According to r2SCAN+rVV10 shifted to the HSE06 gap, TbNdK2Se4 in P2/m, monoclinic has a refractive index n for 589 nm light polarised normal to (001) of 2.32, a b-axis refractive index at 589 nm of 2.51 and a refractive index na at 589 nm of 2.52.

At the r2SCAN+rVV10 shifted to the HSE06 gap level, LaCaPTe in R3m, rhombohedral shows a no(589 nm) of 3.79 and an index of refraction for c-polarized light (589 nm) of 3.51.

According to r2SCAN, LuRhF6 in Fm-3m has an energy above the convex hull of 72 meV atom⁻¹, a cohesion energy of 4.91 eV atom⁻¹ and a ρ of 4.76 g/cm³.

At the r2SCAN with spin–orbit coupling level, K2SrSnCl6 in R3 shows a r2SCAN Eg w/ SOC of 3.99 eV.

At the r2SCAN level, Zn23Sc6Ge in Fm-3m, cubic shows an interband imaginary permittivity ε″ at 3 eV of 18 and an interband imaginary permittivity ε″ at 5 eV of 8.7.

At the r2SCAN level, SnNi2SrSb in P4/nmm, tetragonal shows an average QTAIM charge of Sr of 1.38 e, an average QTAIM charge of Ni of -0.43 e, an average QTAIM charge of Sn of -0.05 e and an average QTAIM charge of Sb of -0.47 e.

According to r2SCAN, Ga3Ni4Sr2 in Cmce, orthorhombic has an intensity reflection coefficient at 450 nm of 49 %, an intensity reflection coefficient at 550 nm of 56 %, an intensity reflection coefficient at 633 nm of 59 % and an intensity reflection coefficient at 650 nm of 59 %.

At the r2SCAN level, BiLa3O6 in R-3, rhombohedral shows an electron occupation of the 5d subshell per lanthanum atom of 1.2, a VBM-referenced center of mass of the occupied La 5d partial DOS of -2.79 eV, an electron occupation of the 4f subshell per lanthanum atom of 0.2, a VBM-referenced center of mass of the occupied La 4f partial DOS of -2.02 eV, an electron occupation of the 6s subshell per bismuth atom of 1.8 and a VBM-referenced center of mass of the occupied Bi 6s partial DOS of -8.19 eV.

According to r2SCAN, AgScSnSe3 in Cmcm has a principal component of the electric field gradient at the silver site of -15.5 ×10²¹ V/m², a (Vxx − Vyy)/Vzz at the Ag site of 0.08, a principal component of the electric field gradient at the scandium site of 3.15 ×10²¹ V/m², a (Vxx − Vyy)/Vzz at the Sc site of 0.01, an abs(CQ) for Sc of 16.8 MHz and a position of the highest-frequency peak in the scandium NQR spectrum of 3.59 MHz.

At the r2SCAN+U level, MnF3 in P-1, triclinic shows an average QTAIM charge of Mn of 2.09 e and an average QTAIM charge of F of -0.70 e.

At the r2SCAN level, Eu2AsO7C in P-1, triclinic shows a partial DOS of Eu 5d states at EF per eV and Eu atom of 0.023, a partial DOS of Eu 4f states at EF per eV and Eu atom of 4.91, a partial DOS of C 2p states at EF per eV and C atom of 0.010, a partial DOS of As 4s states at EF per eV and As atom of 0.003, a partial DOS of As 4p states at EF per eV and As atom of 0.007 and a partial DOS of O 2p states at EF per eV and O atom of 0.040.

According to r2SCAN+rVV10, NpSrRb2Te4 in P2/m, monoclinic has a calculated bandgap of 0.4 eV.